| Formula | Space group | Case | Theory | Remark | Relative energy E_rel (reference: Immm ordering) [meV atom⁻¹] |
|---|---|---|---|---|---|
| monoclinic Ba6Au3Sb2As | C2/m, no. 12 | ordered, space group C2/m | hybrid DFT (HSE06) | - | 0.132 |
| orthorhombic Y2S2Se | Imm2, no. 44 | - | MACE-MPA-0+D3(BJ) (machine-learned potential) | - | 23.43 |
| Na2GaI3 | C2/m | C2/m order | DFT (PBEsol) | - | 2.828 |
| AgGe2Te3 | C2/c | - | mBEEF | doubtful: it includes the strain energy of another functional's geometry | 5.691 |
| monoclinic Ca2CdO3 | C2/c, no. 15 | - | DFT (PBEsol) | - | 0.277 |
| VW3O8 | Pmmn | - | DFT (r2SCAN) | doubtful: the cells may differ in a second way, such as a distortion that only some of them made, so their differences needn't come from the stated change | 3.308 |
| monoclinic CaMg2S3 | C2/m, no. 12 | - | WC | doubtful: it includes the strain energy of another functional's geometry | -8.893 |